{"formula": "MgZn6S6Se", "sg": "R3m", "case": "-1% biaxial strain in the (0001) plane", "xc": "PET-OMat-S+D3(BJ) (machine-learned potential)", "cell volume per atom [Å3/atom]": 20.0}
{"formula": "LaRuSi2", "sg": "Cmcm", "xc": "PET-OMat-S (machine-learned potential)", "cell volume per atom [Å3/atom]": 19.6}
{"formula": "MgO2Zn", "sg": "P3m1", "case": "-1.5% [11-20] uniaxial strain", "xc": "LDA+U", "cell volume per atom [Å3/atom]": 11.0}
{"formula": "Cs2ScRuO6", "sg": "Fm-3m", "xc": "r²SCAN", "cell volume per atom [Å3/atom]": 14.0}
{"formula": "OPb3Si", "sg": "Pm-3m", "xc": "r²SCAN", "cell volume per atom [Å3/atom]": 24.5}
{"formula": "GeMg3Sc2", "sg": "Pm", "xc": "GGA-PBEsol", "remark": "doubtful: it relaxed to a cell whose proportions differ from the given one's by over 8%", "cell volume per atom [Å3/atom]": 20.5}
{"formula": "C6H9InF3NO", "sg": "P21/c", "xc": "optPBE-vdW", "cell volume per atom [Å3/atom]": 10.4}
{"formula": "LaN2Zr", "sg": "R-3m", "case": "under biaxial strain of +1.5% in the (0001) plane", "xc": "GGA-PBEsol", "cell volume per atom [Å3/atom]": 14.5}
{"formula": "Au3CuNi8", "sg": "P-6m2", "xc": "GGA-PBEsol", "cell volume per atom [Å3/atom]": 12.4}
{"formula": "AlC2InNb4", "sg": "P-6m2", "xc": "PET-OMat-S (machine-learned potential)", "cell volume per atom [Å3/atom]": 15.5}
{"formula": "FeNiCl6", "sg": "P-31m", "xc": "r²SCAN+rVV10", "cell volume per atom [Å3/atom]": 22.2}
{"formula": "GaMg4Pt2Sn", "sg": "P-6m2", "case": "+0.5% [1-100] uniaxial strain", "xc": "r²SCAN", "cell volume per atom [Å3/atom]": 18.7}
{"formula": "Al2BGaP4", "sg": "Imm2", "xc": "GGA-PBEsol", "cell volume per atom [Å3/atom]": 18.0}
{"formula": "Al4Co3Cu", "sg": "Pmmm", "xc": "GGA-PBEsol", "cell volume per atom [Å3/atom]": 11.7}
{"formula": "Hg3MgTe4", "sg": "R3m", "xc": "GGA-PBEsol", "cell volume per atom [Å3/atom]": 34.3}
{"formula": "Ba2Pd3SiZn4", "sg": "C222", "xc": "GGA-PBEsol", "cell volume per atom [Å3/atom]": 20.1}